Computed values

r²SCAN+rVV10 predicts that antipolar Pbca-ZrO2 with 3.12% of the host cations replaced by barium and 3.12% by molybdenum (fully relaxed, single Zr30BaMoO64 SQS) has a mean Bader net atomic charge on barium of 1.54 e, a mean Bader net atomic charge on zirconium of 2.69 e, a mean Bader net atomic charge on molybdenum of 2.85 e and a mean Bader net atomic charge on oxygen of -1.33 e.

r²SCAN+rVV10 gives Hf0.5Zr0.5O2:(Ba,W) in the polar Pca2₁ phase, on 3.12% and 3.12% of cation sites respectively (fully relaxed, single Hf15Zr15BaWO64 SQS) a mean Bader net atomic charge on barium of 1.54 e, a mean Bader net atomic charge on hafnium of 2.73 e, a mean Bader net atomic charge on zirconium of 2.69 e, a mean Bader net atomic charge on tungsten of 3.13 e and a mean Bader net atomic charge on oxygen of -1.34 e.